- interstitial N at the metastable form of the coincidence interface of IrAl(110) with O-terminated α-quartz SiO2(0001), 1 solute per 1.27 nm², 10:6 surface unit cell match, twist angle 0°, SiO2 strain 1.4% and -0.6%: RPBE (remark: not checked against measurements; an idealized interface, with no sites tried inside the SiO2; the partner has distorted; the clean interface may be only metastable) E_seg at the most stable site, relative to a bulk IrAl interstitial site (negative = bound) -3.36 eV
- F interstitial at the Σ3 (112)[1-10] symmetric tilt grain boundary in CsCl-type IrAl, areal solute density 1/0.88 nm⁻²: r²SCAN (remark: not checked against measurements) E_seg at the most stable site, relative to a bulk IrAl interstitial site (negative = bound) -2.43 eV